1. amorphous indium gallium zinc oxide with an atomic ratio of In:Ga:Zn = 1:1:2, O atom (bonded to 1 In, 1 Ga and 2 Zn at 1.88 to 2.12 Å), non-defective cell, melt-quench realization 2: HSE06 on r²SCAN geometries (remark: such values missed their lab check; a learned potential made the glass) ¹⁷O quadrupolar coupling constant C_Q -2.71 MHz
2. SiC (polytype 3C, space group F-43m, dopant Ga, Si-site dopant occupancy 3.7%, concentration 1.8×10²¹ cm⁻³), without spin-orbit coupling, periodic arrangement of neutral dopant atoms, undoped bulk r2SCAN cell dimensions: HSE06 on r²SCAN geometries (remark: this method missed its lab check) optical (conductivity) effective mass of holes 0.733 mₑ, unscreened Drude plasma energy 1.84 eV
3. AlN(10-10), with one NH2 on each top Al and one H on each top N, after adsorbing 4.3 HF per nm², 0.93 nm² surface cell: r²SCAN+rVV10 ⟨q_Bader⟩, added F, CN_Al = 1 -0.90 e, mean F-Al bond length for added fluorine bonded to 1 Al 1.711 Å
4. amorphous InGaZnO4 (cooled at 270 K/ps), H atom (neighbours Ga at 1.67 Å (which has 4 O), In at 2.34 Å (5 O); nearest O at 2.46 and 2.48 Å) at interstitial H (charge -1; as H on metal; nearest metals Ga at 1.7 Å, In at 2.3 Å, Ga at 2.5 Å, Ga at 2.6 Å and Zn at 3.1 Å): HSE06 on r²SCAN geometries (remark: such values missed their lab check, which had only other elements; a learned potential made the glass; usually not the lowest form at this charge) ²H quadrupole coupling constant C_Q 0.061 MHz, asymmetry parameter η of the electric field gradient tensor 0.18
5. Mn guest atoms at the symmetric (10-12)[1-210] tilt boundary of hcp Ru, taking the place of ruthenium atoms, 5.84 solute atoms per square nanometre: LDA + Landauer transport (remark: the same calculation in r2SCAN missed its lab check on pure metals' clean boundaries; the functionals differ widely on the added resistance; what a magnetic solute adds depends strongly on the functional; the functionals differ on the solute's moment; may not be converged; its magnetic state is unsure) AR_↑ 0.997 fΩ m², specific resistance, ↓ spin channel only 0.997 fΩ m²
6. gas-phase ligand exchange MoH2Cp2 + Al(CH3)3 → MoH(CH3)Cp2 + AlH(CH3)2: PBE0-D3(BJ)//ωB97X-D3(BJ) (remark: not checked against measurements) ΔH‡ (298 K, singlet path, vs. separated reactants) 135.4 kJ mol⁻¹
7. amorphous In-Ga-Zn oxide (In:Ga:Zn = 10:1:1), In atom (bonded to 5 O at 2.08 to 2.20 Å), defect-free, quenched sample 3: LAK on r²SCAN geometries (remark: such values missed their lab check, which had only other elements; a learned potential made the glass) ¹¹⁵In NQCC (C_Q) 288 MHz
8. gaseous Ru(PhEt)(chd), 10 Pa in 100 Pa of N2, PhEt: ethylbenzene, chd: 1,3-cyclohexadiene: unimolecular rate theory on ωB97M(2)//PBE0-D3(BJ) (remark: the same calculation in ωB97M-V missed its lab check on main-group rates; faster routes may be missing; far from the other functionals) log k upper limit (base 10, k in s⁻¹) for total one-step unimolecular decomposition at 100 °C -30.4, log k upper limit (base 10, k in s⁻¹) for total one-step unimolecular decomposition at 200 °C -19.7, log k upper limit (base 10, k in s⁻¹) for total one-step unimolecular decomposition at 300 °C -12.7, log k upper limit (base 10, k in s⁻¹) for total one-step unimolecular decomposition at 400 °C -7.9, temperature for an upper-limit total one-step unimolecular decomposition rate of 0.01 s⁻¹ 580 °C
9. SiO2(101) (α-cristobalite, single SiOH: 4.9 nm⁻²), Al atom (in CH5AlN; bonded to N and C, and to 2 O of the surface) of the adsorbed product of the step O-AlMe2* + NH3 → O-AlMe(NH2)* + CH4 (earlier: AlMe3 monomer binds at O-H and loses Me as CH4), surface coverage 0.61 nm⁻²: PBEsol ΔSCF on r²SCAN+rVV10 geometries (remark: not checked against measurements; the product may have lower forms) Al 2p3/2 binding energy shift relative to Al bonded to 3 C in gas-phase trimethylaluminum 0.03 eV
10. SnS-type GeSe monolayer, +4% zigzag strain, transverse lattice parameter fixed, optimized from a polar starting geometry: HSE06 on r²SCAN+rVV10 geometries (remark: not checked against measurements) in-plane polarization P_2D 450 pC/m, effective charge per metal atom averaged over the polar displacement 4.2 e
11. carbon at a Σ5 (001) twist grain boundary in face-centered cubic rhodium, interstitial impurity, 2.77 impurity atoms per nm²: DFT-r2SCAN d_min(C-Rh) 1.99 Å, q_Bader(C solute) -0.56 e, expansion normal to the boundary relative to the clean boundary 0.12 Å
12. Fe-doped polar orthorhombic ZrO2 (Pca2₁) with Fe on 18.8% of cation sites and charge-compensating vacancies on 4.69% of O sites, σ = 0, Zr26Fe6O61 SQS (one configuration), homogeneous P reversal through P4_2/nmc: r²SCAN+rVV10 (remark: not checked against measurements; includes an atom's hop to another site; probably an upper bound; an electronic state is unsure) polarization switching barrier 16.3 meV per formula unit
13. As_Se in free-standing monolayer 1T-ZrSe2: DFT-HSE06 (remark: such values missed their lab check) ε(+1/-1) − E_v 0.33 eV, E_c − ε(+1/-1) 0.87 eV, charge-state transition energy E(+1/-1) on the absolute vacuum scale -5.84 eV
14. elemental tantalum (No. 229), substitutional nickel impurity (NiTa): optB86b-vdW on r²SCAN geometries (remark: not checked against measurements) heat of solution of Ni from bulk nickel 0.06 eV
15. solid W(C4H6)(CO)4 (C4H6 has SMILES C=CC=C), molecular crystal, space group P-1, Z = 2 in the primitive cell, hypothetical structure based on the Cr analogue: rev-vdW-DF2 (remark: this method missed its lab check on differences between like compounds; probably too high, as the crystal has no thermal expansion or disorder) ΔS_subl (T = 298 K, P = 1 bar) 205 J/(mol K)
16. gaseous GaCl(NMe3), name: chloro(trimethylamine)gallium: ωB97X-D3(BJ) q_Hirshfeld(Ga) 0.17 e, q_Hirshfeld(Cl) -0.34 e, Hirshfeld charge on the trimethylamine ligand 0.17 e
17. C (Fd-3m), interstitial W: DFT-r2SCAN (remark: the spin is unsure; a lower state may be missing) unpaired-spin count for q = +2 0.0, unpaired-spin count for q = +1 1, unpaired-spin count for q = 0 0.0, unpaired-spin count for q = -1 1, W local moment for q = +1 (PAW sphere) 0.34 μB, W local moment for q = -1 (PAW sphere) 0.58 μB
18. H2 adsorbed on Mo(321): rev-vdW-DF2 (remark: this method missed its lab check) adsorption energy E_ads (negative = bound) -0.44 eV
19. polar orthorhombic (Pca21) Hf0.5Zr0.5O2 with Ge on 6.25% of the cation sites, clamped to the polar phase's (111) plane at 0% biaxial strain, in its own lowest orientation, one quasi-random Hf15Zr15Ge2O64 cell: r²SCAN+rVV10 (remark: not checked against measurements) smallest pseudocubic lattice constant 5.010 Å, intermediate pseudocubic lattice parameter 5.044 Å, longest pseudocubic lattice constant 5.285 Å
20. copper (No. 225), substitutional Al-Al pair on Cu sites, separated by 2.70 Å, their lattice sites by 2.53 Å, 4 host atoms adjacent to both, 108-site supercell: PBEsol on rescaled r²SCAN geometries (remark: the same calculation in r2SCAN missed its lab check on indium's pairs in Cu and Ag) binding energy (positive for attraction) -0.191 eV
21. monoclinic HfO2 (P21/c), Ta on Hf's site, charge -1, spin 1, about C1 symmetry, nucleus: Ta with 7 O at 2.10 to 2.26 Å, part of the defect and with the most spin: r²SCAN on HSE06 geometries spin density integrated over the atom's Voronoi cell 1.208 electrons
22. wurtzite beryllium monoxide (No. 186), oxygen vacancy defect (VO), charge -2, atom: O with 3 Be at 1.54 to 1.60 Å, 2.9 Å from the defect: r²SCAN ΔSCF (remark: such values missed their lab check) O 1s core-level binding energy shift from the defect-free crystal -2.75 eV, initial-state contribution to the O 1s core-level shift relative to the perfect crystal -2.45 eV, final-state contribution to the O 1s core-level shift relative to the perfect crystal -0.30 eV
23. free-standing (101) slab of tetragonal (P42/nmc) ZrO2 with 2 cation layers, each surface loses 4 O per 45 Å² cell and gains 2 F per O lost, hkl referred to a 3.6 × 3.6 × 5.2 Å cell: r²SCAN+rVV10 (remark: not checked against measurements; the film left that phase as it relaxed, and what it became depends on the search; the phase may yet survive in DFT; the k-mesh can miss a band edge) two-surface average ionization energy (IE) 9.73 eV, mean electron affinity of the two faces 4.59 eV, calculated E_g (counting any surface states) 5.13 eV
24. a shorted capacitor of polar (Pca21) Hf0.5Zr0.5O2 (001) between O-ended IrO2(100) electrodes, 8 cation planes thick, ordered alloy, rutile IrO2 strained to fit the film, abrupt single-domain model, polarization counted from cubic fluorite: PBEsol on r²SCAN+rVV10 geometries (remark: the same calculation in HSE06 missed its lab check; the film became distorted at an interface) n-type Schottky barrier with polarisation pointing away from the interface 3.06 eV, φ_Bn at the interface where P points from the film into the electrode 1.44 eV, hole barrier height for polarization directed away from the interface 0.96 eV, hole barrier height for polarization directed toward the interface 2.58 eV
25. gas-phase dissociation Ta(NtBu)(NMe2)2⁻ → Ta(NMe2)2⁻ + NtBu: ωB97M-V//ωB97X-D3(BJ) (remark: not checked against measurements) E_diss at 0 K 6.24 eV
26. Mo3Al (No. 223), aluminum vacancy defect (VAl): RPBE + transition-state theory with r²SCAN vibrations (remark: the same calculation in r2SCAN missed its lab check on diffusion in compounds) log10 of the defect diffusion coefficient in cm²/s at 300 °C -31.2
27. elemental silicon (No. 227), Ti solute atom at an Si lattice site, coherent TB on (111),, charge state 0, relative to its bulk site: PBEsol on rescaled r²SCAN geometries (VASP) (remark: not checked against measurements) site energy ΔE in a hexagonal (ABA) stacking environment, 1.2 Å from the central plane of the planar defect -0.028 eV, site energy at 2.0 Å from the fault center (cubic stacking) -0.033 eV
28. solid Al(C2H7N)H3 (C2H7N has SMILES CNC), molecular crystal, space group P21/c, 4 formula units per primitive cell: r²SCAN-D4//rev-vdW-DF2 (remark: the same calculation in rev-vdW-DF2 missed its lab check on differences between like compounds; melting and decomposition are ignored; this method overstates metal-organics' vapor pressures, on average over tenfold) log10 vapour pressure (Pa) at 25 °C 0.0, log10 vapour pressure (Pa) at 75 °C 2.1, log10 vapour pressure (Pa) at 125 °C 3.7, temperature for a sublimation pressure of 1 Torr 348 K
29. initially bare TiN(100), after replacing 2.8 N per nm² by 3 Cl each, removal of one surface atom as TiCl4(g), 0.71 nm² cell: r²SCAN+rVV10 (remark: not checked against measurements; a rebuilt layer, which a real surface needn't reach; an upper bound) E_rem, lowest value among the sites found, any ligands sourced from the surface 3.45 eV
30. interstitial H in amorphous In-Ga-Zn oxide (In:Ga:Zn = 2:1:3), charge -1, with H bonded to Zn at 1.66 Å, Zn at 1.69 Å, and 2.54 Å from the nearest O: DFT-r2SCAN (remark: a learned potential made the glass; this method's wavenumbers just missed their lab check) harmonic ν_max of H 1601 cm-1, Bader charge of the hydrogen atom -0.45 e
31. gas-phase reaction Zr(SMe)4 → Zr(SMe)3 + SMe: a collision-limit estimate on ωB97M-V//PBE0-D3(BJ) (remark: not checked against measurements) log10 of an upper bound on the high-pressure rate constant in s⁻¹ at 200 °C -20.3, log10 of an upper bound on the high-pressure rate constant in s⁻¹ at 300 °C -13.5, log10 of an upper bound on the high-pressure rate constant in s⁻¹ at 400 °C -8.7
32. amorphous Ga-Zn mixed oxide with a molar Ga-to-Zn ratio of 2:1, Ga atom (neighbours O at 1.86, 1.89 and 1.91 Å; nearest metal Zn at 2.80 Å; 2.72 Å from the defect) with the most spin in its sphere at an O vacancy holding one H (charge 0; as H on metal; the missing O was bonded to 2 Ga and 1 Zn; nearest metals Zn at 1.9 Å, Ga at 2.0 Å, Ga at 2.5 Å, Ga at 2.7 Å and Ga at 3.2 Å): LAK on r²SCAN geometries (remark: a learned potential made the glass; this form is never the stable one in HSE06) spin-up minus spin-down s-electron count in the atomic PAW sphere 0.170 electrons, p-electron spin moment of the atom within its PAW sphere 0.111 electrons, d spin density integrated over the atom's PAW sphere 0.006 electrons